Computed values

DFT-HSE06 predicts that the •Ge≡Ge3 defect near the Al₂O₃/Ge(001) interface (0.6 Å into the Ge from interface 2, the lower (001) face of Ge against Al2O3, total charge 0, reaction: Ge-H → bare Ge + H in a nearby bond) (remark: one path at one site in one model; not checked against measurements) has a forward barrier height of 2.04 eV, an ETS − EFS of 0.74 eV and a ΔE = E_final − E_initial of 1.30 eV.
DFT-r2SCAN gives an N dangling bond (backed by two Si) near the interface of nitrided SiO2 on Si(001) (1.9 Å into the amorphous SiO2 from interface 2, total charge +1, reaction: N-H → bare N + H on a nearby anion) (remark: one path at one site in one model; a carrier stays in the bands, so the reacting atoms have another charge; not checked against measurements) a forward barrier height of 3.13 eV, an ETS − EFS of 0.65 eV and a ΔE = E_final − E_initial of 2.48 eV.
DFT-HSE06 gives a C dangling bond (backed by three C) near the SiO₂/diamond(111) interface (0.7 Å into the diamond from interface 1, total charge 0, reaction: C• + HF → C-F + H) (remark: one path at one site in one model; not checked against measurements) a forward barrier height of 3.24 eV, an ETS − EFS of 1.07 eV and a ΔE = E_final − E_initial of 2.17 eV.
HISS predicts that V_O near the interfaces of a HfO₂/SiO₂ bilayer on Si(001) (0.3 Å into the Si from interface 1, the upper (001) face of Si against SiO2, total charge 0, reaction: Si-Si + H2O → Si-OH + H-Si) (remark: one path at one site in one model; the molecule starts bonded to another atom; not checked against measurements) has a forward barrier height of 3.54 eV and a ΔE = E_final − E_initial of 1.69 eV.